Simulation summary

| Compound | System | Functional | Length of the new Ta-O bond in the product [Å] |
|---|---|---|---|
| α-cristobalite SiO2(101) surface with 4.9 single silanol groups/nm² | reaction O-Ta(NMe2)4* + H2O2 → O-Ta(NMe2)3(OOH)* + HNMe2 (co-reactant's ligand exchange; following O-H* + Ta(NMe2)5 → O-Ta(NMe2)4* + HNMe2; the grafted Ta is bonded to one O of the surface), computational cell spanning 1.63 nm^2 | r2SCAN+rVV10 | 2.03 |